{"compound": "isolated S adatom on the clean (001) surface of tetragonal β-Mo2N-type W2N", "method": "rev-vdW-DF2", "remark": "the surface is metastable, as it has a lower form", "nearest-neighbor W distance at the lowest-energy site [Å]": 2.55, "height h at the preferred adsorption site, above the top atom of the clean surface [Å]": 1.34, "Bader charge q in the most favorable site [e]": -0.84, "adatom local spin magnetic moment, magnitude, by Hirshfeld analysis at the energetically most favorable site [μB]": 0.00}